At the r2SCAN+SOC level, ordered PbHf0.5Ti0.5O3 (I4mm) (7.5 GPa) shows a theoretical band gap of 2.58 eV. According to PBE0@PBE, AlB3N4 (C2/m) (-0.5% biaxial strain in the (001) plane) (remark: doubtful: the cell may not be fully relaxed) has a theoretical band gap of 4.83 eV. At the DFT (r2SCAN) level, GaNbO4 (C2/m) shows a theoretical band gap of 3.99 eV. According to DFT (PBEsol), Ni5Ge3 (C2/c) (+1% uniaxial strain along [001]) has a theoretical band gap of 0.00 eV. According to HSE03, a two-dimensional crystal of SnS (isotropic in-plane strain of +1.5%) has a theoretical band gap of 1.79 eV. According to HSE06@PBE, ZnGeN2 (P21/c) has a theoretical band gap of 3.01 eV. When ZnGeN2 (Pna21) is measured, the band gap is 3.3 eV (approximate value). At the PBE0@PBE level, ordered Mg0.5Zn0.5Se (P63mc) ((0001) in-plane biaxial strain of +1.2%) shows a theoretical band gap of 3.41 eV. According to DFT (LDA), a two-dimensional crystal of BiSbTe3 has a theoretical band gap of 0.73 eV. At the HSE06@PBE level, GaAl2AsSb2 (Imm2) (3 GPa) shows a theoretical band gap of 1.20 eV. According to DFT (PBEsol), ordered Mg0.4Zn0.6O (R3m) has a theoretical band gap of 1.22 eV. Experimentally, Mg0.4Zn0.6O (alloy, wurtzite, P63mc) has an optical gap of 4.35 eV (film, 298 K, direct-gap plot, excitonic edge, barrier layer, optical transmittance). At the LDA (VWN) level, FePtNi2 (P2/m) shows a theoretical band gap of 0.00 eV. According to DFT (r2SCAN), Ti2CuAl (Pmmm) has a theoretical band gap of 0.00 eV. At the WC level, BaPbZr2O6 (Amm2) ((001) in-plane biaxial strain of -1.2%) shows a theoretical band gap of 3.30 eV. At the optB88-vdW level, Sn3PbSe2Te2 (I4/mmm) ((001) in-plane biaxial strain of -3%) shows a theoretical band gap of 0.24 eV. At the r2SCAN+D3(BJ)-ATM level, LiAg3O2 (R-3m) shows a theoretical band gap of 1.18 eV. According to DFT (PBE), a two-dimensional crystal of Ge5SnO6 has a theoretical band gap of 2.74 eV.